First-principles data

amorphous Si3N4 with F and NH surface densities of 4.3 and 4.3 nm⁻², respectively, reaction N-H* + Ru(EtCp)2 → N-Ru(EtCp)* + EtCpH (Ru(EtCp)2 = bis(ethylcyclopentadienyl)ruthenium), 1.16 nm² supercell, gas pressure 10 Pa by transition-state theory on optB88-vdW//r2SCAN+rVV10 (remark: r2SCAN+rVV10 missed its lab check on sticking probabilities; its edge-sharing tetrahedra may be unusually reactive; one patch of a glass that a learned potential made; the slab has a lower form) → log10(k_rev/s⁻¹) at 250 °C 5.1
Ru(0001), with a full layer of H in fcc hollows, reaction Hf(MeCp)2Me(OMe) → C14H19HfO* + H* (by C-H scission; Hf(MeCp)2Me(OMe) = methoxo(methyl)bis(methylcyclopentadienyl)hafnium), 1.01 nm² cell, gas at 10 Pa by transition-state theory on optB88-vdW//r2SCAN+rVV10 (remark: r2SCAN+rVV10 missed its lab check on sticking probabilities; another reaction may be faster) → log10(k_rev/s⁻¹) at 250 °C 10.2, log10 of the reactive sticking coefficient at 250 °C -12.4